DFT results

Q: What does r²SCAN give for tetragonal Y2IrCu3Ge4 in #115?
A: The ρ × λ (worst axis) is 19.5 ×10⁻¹⁶ Ω m².

Task: estimate the r²SCAN result for monoclinic Ba2PtAuZn in #11.
Answer: ρ × λ (worst axis) 44.2 ×10⁻¹⁶ Ω m²